In₁₄SnSb (No. 38)
functional: r2SCAN meta-GGA
energy above the convex hull: 60 meV per atom

Sm₂Ni₂In (No. 65)
functional: r2SCAN meta-GGA
energy above the convex hull: 0.0 meV per atom

Li3Y2NpTe6 (C2/m)
functional: r²SCAN+rVV10
energy above the convex hull: 7 meV per atom

VFePd14 (P4/mmm)
functional: r2SCAN meta-GGA
energy above the convex hull: 17 meV per atom
cohesive energy (E_coh): 4.30 eV atom⁻¹
DOS(EF): 0.91 per eV per atom
bare linear specific-heat coefficient γb: 34.2 mJ/(mol K²)
theoretical density: 11.28 g cm⁻³

ScNb6Cl18 (R-3)
functional: r²SCAN+rVV10
energy above the convex hull: 5 meV per atom
cohesive energy (E_coh): 4.50 eV atom⁻¹
theoretical density: 3.41 g cm⁻³

Ba₈As₃P₂ (No. 10)
functional: r²SCAN+rVV10
energy above the convex hull: 94 meV per atom
cohesive energy (E_coh): 3.80 eV atom⁻¹
theoretical density: 4.28 g cm⁻³

Mg₂In₈Bi (No. 123)
functional: r2SCAN meta-GGA
energy above the convex hull: 76 meV per atom

ZrPdGa2 (Cmcm)
functional: r2SCAN meta-GGA
energy above the convex hull: 11 meV per atom

VCu₄Zn₅ (No. 123)
functional: r2SCAN meta-GGA
energy above the convex hull: 5 meV per atom

Na₄NpSe₅ (No. 87)
functional: r²SCAN+rVV10
energy above the convex hull: 100 meV per atom

Ca5P3 (Pnma)
functional: r²SCAN+rVV10
energy above the convex hull: 9 meV per atom
cohesive energy (E_coh): 3.99 eV atom⁻¹
theoretical density: 2.47 g cm⁻³

Cu₂Cr₂O₇ (No. 43)
functional: r²SCAN+U
energy above the convex hull: 56 meV per atom

ScHfAu₂Ga₂ (No. 187)
functional: r2SCAN meta-GGA
energy above the convex hull: 20 meV per atom

SmZnTl (No. 194)
functional: r2SCAN meta-GGA
energy above the convex hull: 48 meV per atom
ΔHf (incl. SOC): -0.459 eV atom⁻¹

K₂NpSbTe₄ (No. 10)
functional: r²SCAN+rVV10
energy above the convex hull: 10 meV per atom

ScNb₂Mn₉ (No. 12)
functional: r2SCAN meta-GGA
energy above the convex hull: 69 meV per atom